First-principles data

According to DD-r2SCAN, an Ir_i center in 4H-SiC in P6_3mc (net spin 0 μB at charge +3 and 1 μB at charge +2) (remark: one charge is never the lowest (negative U); such values missed their lab check) has an emission FWHM at 0 K for electron capture in charge state +3 of 0.33 eV and a luminescence band width at 0 K for capture of a hole by the defect with charge +2 of 0.44 eV.
At the scalar-relativistic ωB97M-V level, an isolated pair of neutral S and Kr atoms (lowest electronic state found, spin-unrestricted) (remark: unlike r2SCAN's) shows a difference between the numbers of majority- and minority-spin electrons at 2.4 Å of 0.00.
At the DD-r2SCAN level, a Mn_i center in zincblende Si0.5Ge0.5 (an ordered alloy, in its lowest form at each charge) (remark: the spin is unsure; not checked against measurements) shows a V_rel (q = 0) of 5.4 Å^3, a formation energy sensitivity to equibiaxial tensile strain in the (001) plane for the defect with charge 0, ∂E_form/∂ε of -38 meV/%, a strain derivative of the defect formation energy for uniaxial stress along [110] (tensile strain positive), charge state 0, minimum over defect orientations of -27 meV/% and a dE_f/dε for uniaxial stress ∥ [110] (ε > 0 in tension, q = 0, max. over orientations) of -10 meV/%.
At the CCSD(T)//PBE0-D3(BJ) level, the gas-phase reaction WCl5(NMe3) → WCl5 + NMe3 (remark: spin-orbit coupling is treated only roughly) shows a bond strength as the dissociation enthalpy at T = 298 K of 108.6 kJ mol⁻¹.
At the HSE06 on r2SCAN geometries level, an O atom (bonded to 2 Ga and 1 Zn; to 1 In, 2 Ga and 1 Zn without the defect; 3.09 Å from the defect) at an O vacancy (charge +2; the missing O was bonded to 2 Ga and 1 Zn; nearest metals Zn at 1.9 Å, Ga at 2.1 Å, Ga at 2.7 Å, In at 3.6 Å and Ga at 3.8 Å) in non-crystalline InGaZnO4 (remark: such values missed their lab check; a learned potential made the glass; includes a lasting rearrangement of the glass; the sign means little, as η is near 1) shows a ¹⁷O quadrupole coupling C_Q (eQV_zz/h) of 4.90 MHz.
According to HSE06 on r2SCAN geometries, a Ga atom (bonded to 4 O; 3.48 Å from the defect) at interstitial H (charge -1; as H on metal; nearest metals Ga at 1.6 Å, Ga at 1.7 Å, Ga at 2.5 Å, Ga at 2.6 Å and Ga at 3.2 Å) in non-crystalline Ga2O3 (remark: such values missed their lab check; a learned potential made the glass; usually not the lowest form at this charge; the sign means little, as η is near 1) has a nuclear quadrupole coupling constant C_Q of ⁷¹Ga of -10.4 MHz.
According to HSE06-D3(BJ)//r2SCAN+rVV10 with a CCSD(T) cluster correction, the etch step (*O)2SiF2 + COF2(g) → (*O)SiF3 + *OCOF (COF2 breaking the Si-O back bond) on amorphous SiO2 with 4.1 × 10¹⁴ F atoms/cm² (at the Si that starts bonded to F at 1.56, F at 1.58, O at 1.60 and O at 1.61 Å, whose 1.61 Å bond breaks, 1.45 nm² cell) (remark: r2SCAN+rVV10 missed its lab check on barriers; one patch of a glass that a learned potential made; one site of one small amorphous model; the surface is metastable, as it has a lower form) has an intrinsic activation barrier (referenced to the adsorbed reactants) of 2.04 eV, an ETS (relative to separated reactants) of 1.74 eV, a reverse activation barrier of 1.89 eV and an overall forward barrier (maximum energy rise between any two states in reaction order) of 2.04 eV.
According to ωB97M-V//ωB97X-D3(BJ), the gas-phase dissociation SiEt4⁺ → SiEt3⁺ + C2H5 (remark: not checked against measurements) has a D(0 K) of 1.05 eV.
According to LAK on r2SCAN geometries, a Zn atom (bonded to 4 O at 1.86 to 2.08 Å) in amorphous InGaZnO_x (In/Ga/Zn molar ratio 2/3/1) (defect-free, quenched sample 2) (remark: such values missed their lab check; a learned potential made the glass) has a ⁶⁷Zn NMR quadrupolar coupling parameter C_Q of -29.2 MHz.
According to r²SCAN, WTe2 in Pmn2_1 (r2SCAN structure, axes a < b < c) (remark: without dispersion, so weakly bound layers or chains may lie too far apart; its Fermi surface is small, so slight doping could change this greatly) has an areal ballistic conductance for transport normal to the (111) plane of 0.0392 ×10¹⁵ S/m².
At the ωB97M-V//r2SCAN+rVV10 level, bis(ethylcyclopentadienyl)ruthenium adsorbed on a full inhibitor layer of ethanol (bound by EtOH + OH* → C2H5O* + H2O; 4.7 per nm²) on amorphous Ta2O5 with 4.7 OH per nm² (1.27 nm² cell) (remark: not checked against measurements; one patch of a glass that a learned potential made; the slab has a lower form) shows a molecular E_ads, negative for exothermic adsorption of -0.74 eV.
At the r2SCAN + Kubo-Greenwood on PBEsol geometries level, a random distribution of Si on the Ir sublattice of Ir in Fm-3m (2.9 per 100 lattice sites, atoms at rest, averaged over directions) (remark: not checked against measurements) shows a ρ_res of 12.1 micro-ohm cm and a concentration-normalised residual resistivity of the defects of 4.2 μΩ cm per % of sites.
According to scalar-relativistic LDA, an isolated pair of neutral N and Tc atoms (lowest electronic state found, spin-unrestricted) (remark: unlike r2SCAN's) has a difference between the numbers of majority- and minority-spin electrons at 0.15 Å of 0.00 and a difference between the numbers of majority- and minority-spin electrons at 1 Å of 0.00.
At the ωB97M-V//ωB97X-D3(BJ) level, the gas-phase dissociation SnMe3F⁻ → SnMe3 + F⁻ (remark: not checked against measurements; the ion is at best metastable; a dipole-bound anion wouldn't show in this basis) shows a D(0 K) of 1.79 eV.
At the transition-state theory on HSE06-D3(BJ)//r2SCAN+rVV10 level, SiH4 adsorbed on non-crystalline HfO2 with 6.7 surface OH groups per square nanometer (1.19 nm² cell) (remark: not checked against measurements; one patch of a glass that a learned potential made) shows an activation energy of non-dissociative desorption at 250 °C (Arrhenius) of 0.39 eV, a log10 k_des (k_des in s⁻¹) for desorption of the intact molecule at 150 °C of 9.5, a log10 k_des (k_des in s⁻¹) for desorption of the intact molecule at 250 °C of 10.5, a log10 k_des (k_des in s⁻¹) for desorption of the intact molecule at 350 °C of 11.1 and a log10 k_des (k_des in s⁻¹) for desorption of the intact molecule at 450 °C of 11.5.
At the r2SCAN-D4/SMD//B3LYP-D4 with no outer waters level, the aqueous conversion of [MoO2(H3SiO4)2(OH)]⁻ (trigonal bipyramidal, singlet, ligand bound by 2 O, protonated at O ×6) to [MoO2(H2SiO4)(H3SiO4)]⁻ (trigonal bipyramidal, singlet, ligand bound by 3 O, protonated at O ×5) (balanced by liquid water; ligand, in any protonation state: silicate) (remark: not checked against measurements) shows a standard Gibbs free energy change at 25 °C of -3.0 kJ mol⁻¹.